GeSe with an amorphous structure, reaction Ge-Ge + CH3OH → Ge-OCH3 + H-Ge of one molecule with one Ge-Ge bond, a 2.52-Å bond chosen so that both the transition state and the product are low in energy, with 3 Se and 1 Ge on the attacked Ge and 2 Se and 2 Ge on the leaving Ge at 96°, 102° and 140° to the bond
functional: r2SCAN+rVV10
remark: a learned potential made the glass; other bonds change too; a higher saddle may lie on the way
zero-point correction to E<sub>TS</sub>, with the free gas and the empty glass as reference: -0.10 eV

MgAl<sub>2</sub>O<sub>4</sub> with an amorphous structure, reaction Al-O + HF → Al-F + H-O of one molecule with one Al-O bond, single site picked for low TS energy, d(Al–O) = 1.84 Å, attacked Al coordination 5 O, leaving O coordination 2 Al + 1 Mg, angles to the bond at that O = 94°, 141°
functional: r2SCAN+rVV10
remark: a learned potential made the glass; the attacked bond doesn't fully break
zero-point correction to E<sub>TS</sub>, with the free gas and the empty glass as reference: 0.04 eV